HSE06 run on diamond-cubic Ge [Fd-3m], B on Ge's site next to S on Ge's site, at the measured lattice, charge 0, spin 1/2, about Cs symmetry, nucleus: Ge with 4 Ge at 2.45 Å, 6.12 Å from the atom with the most spin, mean of 2 alike (remark: the isotropic part lacks core polarization) finished: isotropic component of the germanium-73 hyperfine tensor = -11.6 MHz, ⁷³Ge dipolar hyperfine constant T (A∥ = a_iso + 2T) = -1.06 MHz
r2SCAN on HSE06 geometries run on α-quartz germanium dioxide, germanium-site yttrium (Y_Ge), charge +2, spin 3/2, about C1 symmetry, nucleus: Ge with 4 O at 1.74 to 1.79 Å, 1.79 Å from the atom with the most spin (remark: a lower, rearranged state exists; a state with opposed spins is lower; the ground state is unsure; the isotropic part lacks core polarization) finished: isotropic component of the germanium-73 hyperfine tensor = 9.14 MHz, ⁷³Ge dipolar hyperfine constant T (A∥ = a_iso + 2T) = 0.16 MHz